Computed values

Crystal	System	Theory	Remark	Result
reaction of Ta(CH3)3Cl2 with CH3SH to form Ta(CH3S)(CH3)3Cl and HCl in the gas phase	-	PW6B95-D3(BJ)//ωB97X-D3(BJ)	the same calculation in ωB97M-V missed its lab check on transition metals' reaction enthalpies	ΔH of reaction at 298 K 60.7 kJ/mol
the gas-phase silylation Rh(CH2CHCH2)3 + Si2Cl6 → Rh(CH2CHCH2)2(SiCl3) + SiCl3CH2CHCH2	-	PBE0-D3(BJ)//ωB97X-D3(BJ)	not checked against measurements	ΔH of reaction at 298 K -100.6 kJ/mol
RhCl(CO)2 + Ga(CH3)3 → Rh(CH3)(CO)2 + Ga(CH3)2Cl (gas-phase ligand exchange)	-	PBE0-D3(BJ)//ωB97X-D3(BJ)	not checked against measurements	ΔH of reaction at 298 K -11.5 kJ/mol
gas-phase ligand exchange Sc(MeCp)3 + Al(CH3)3 → Sc(MeCp)2(CH3) + Al(MeCp)(CH3)2	-	ωB97M-V//ωB97X-D3(BJ)	not checked against measurements	ΔH of reaction at 298 K 47.7 kJ/mol; reaction free energy ΔG at 100 °C and 1 bar 37.3 kJ/mol; reaction free energy ΔG at 200 °C and 1 bar 34.1 kJ/mol; reaction free energy ΔG at 300 °C and 1 bar 30.8 kJ/mol; reaction free energy ΔG at 400 °C and 1 bar 27.4 kJ/mol
gas-phase oxidative addition of HCl to Mo(C6H6)(CO)2 to form MoH(C6H6)Cl(CO)2	-	r2SCAN-D4//ωB97X-D3(BJ)	the same calculation in ωB97M-V missed its lab check on transition metals' reaction enthalpies; the path may end in a higher isomer of the product	ΔH of reaction at 298 K -153.3 kJ/mol
gas-phase reaction between HfI4 and SiF2 yielding the insertion product Hf(SiF2I)I3	-	r2SCAN-D4//ωB97X-D3(BJ)	the same calculation in ωB97M-V missed its lab check on transition metals' reaction enthalpies; the bond is only partly broken in the product	ΔH of reaction at 298 K -54.1 kJ/mol
gas-phase ligand exchange MoO2(acac)2 + Zn(C2H5)2 → MoO2(C2H5)(acac) + Zn(C2H5)(acac)	acac: acetylacetonate	PW6B95-D3(BJ)//ωB97X-D3(BJ)	not checked against measurements	ΔH of reaction at 298 K -28.5 kJ/mol
RhCl3 + Ga(CH3)3 → Rh(CH3)Cl2 + Ga(CH3)2Cl (gas-phase ligand exchange)	-	r2SCAN-D4//ωB97X-D3(BJ)	not checked against measurements; a ground state's spin is unsure	ΔH of reaction at 298 K -151.3 kJ/mol
gas-phase silylation Cu(dmap)2 + SiHCl3 → Cu(SiCl3)(dmap) + Hdmap	Hdmap: 1-dimethylamino-2-propanol, dmap: 1-dimethylamino-2-propoxide	ωB97M-V//ωB97X-D3(BJ)	not checked against measurements	ΔH of reaction at 298 K 80.0 kJ/mol; reaction free energy ΔG at 100 °C and 1 bar 65.1 kJ/mol; reaction free energy ΔG at 200 °C and 1 bar 61.7 kJ/mol; reaction free energy ΔG at 300 °C and 1 bar 58.6 kJ/mol; reaction free energy ΔG at 400 °C and 1 bar 55.5 kJ/mol
vapor-phase protolysis AlH(CH3)2 + (CH3)3CNH2 -> AlH((CH3)3CNH)(CH3) + CH4	-	PW6B95-D3(BJ)//ωB97X-D3(BJ)	-	ΔH of reaction at 298 K -102.5 kJ/mol
reaction of AlH(CH3)F with HF to form AlHF2 and CH4 in the gas phase	-	PW6B95-D3(BJ)//ωB97X-D3(BJ)	-	ΔH of reaction at 298 K -183.8 kJ/mol
gas-phase ligand-exchange reaction Ta(CH3O)5 + SiH3N(CH3)2 → Ta(N(CH3)2)(CH3O)4 + SiH3OCH3	-	r2SCAN-D4//ωB97X-D3(BJ)	not checked against measurements	ΔH of reaction at 298 K 8.4 kJ/mol
gas-phase protolysis Rh(C2H4)2Cp + PH3 → Rh(C2H4)2(PH2) + CpH	-	r2SCAN-D4//ωB97X-D3(BJ)	the same calculation in ωB97M-V missed its lab check on transition metals' reaction enthalpies	ΔH of reaction at 298 K 103.8 kJ/mol
gas-phase ligand exchange Zr(N(CH3)2)4 + Zn(C2H5)2 → Zr(N(CH3)2)3(C2H5) + Zn(N(CH3)2)(C2H5)	-	PW6B95-D3(BJ)//ωB97X-D3(BJ)	not checked against measurements	ΔH of reaction at 298 K 69.6 kJ/mol
gas-phase abstraction Cu(P(CH3)3)(acac) + H → Cu(P(CH2)(CH3)2)(acac) + H2	acac: acetylacetonate	r2SCAN-D4//ωB97X-D3(BJ)	the same calculation in ωB97M-V missed its lab check on transition metals' reaction enthalpies	ΔH of reaction at 298 K -41.1 kJ/mol
reaction of W(OH)2F4 with H2O to form W(OH)3F3 and HF in the gas phase	-	PW6B95-D3(BJ)//ωB97X-D3(BJ)	the same calculation in ωB97M-V missed its lab check on transition metals' reaction enthalpies	ΔH of reaction at 298 K 20.5 kJ/mol